DFT results

Task: estimate the r2SCAN meta-GGA result for tetragonal Ho₅In₄Zn in P4/mmm.
Answer: E_f -0.56 eV per atom

Task: estimate the r2SCAN meta-GGA result for rhombohedral AlLa₂O₆Ru in R3̄.
Answer: E_f -2.97 eV per atom

Q: What does r2SCAN+rVV10 give for tetragonal Au₃Hg₂In₃Te₈ in P4̄?
A: The E_f is -0.22 eV per atom.

Task: estimate the r2SCAN meta-GGA result for monoclinic AsBi₃S₃ in P2₁/m.
Answer: E_f -0.26 eV per atom

Q: What does r2SCAN meta-GGA give for monoclinic Ag₃F₆In in P2₁/c?
A: The E_f is -1.83 eV per atom.

Q: What does r2SCAN+rVV10 give for orthorhombic Mn₃Zn₅ in Cmmm?
A: The E_f is -0.09 eV per atom.

Q: What does r2SCANh give for monoclinic Al₁₈In₁₇P₃₆Sn in Pm?
A: The E_f is -0.55 eV per atom.

Task: estimate the r2SCAN meta-GGA result for rhombohedral Co₃Fe₃Si₂ in R3m.
Answer: E_f -0.38 eV per atom

Q: What does r2SCANh give for monoclinic ordered Ba₂Sn₀.₈₇₅Ge₀.₁₂₅O₄ in C2/m?
A: The E_f is -2.60 eV per atom.

Task: estimate the r2SCAN+rVV10 result for monoclinic AlCs₃Te₃ in P2₁/c.
Answer: E_f -1.18 eV per atom

Q: What does r2SCAN meta-GGA give for cubic CRu₃Zr in Pm3̄m?
A: The E_f is -0.37 eV per atom.

Task: estimate the r2SCAN+rVV10 result for CuHg2InS4 in Pmn21.
Answer: E_f -0.42 eV per atom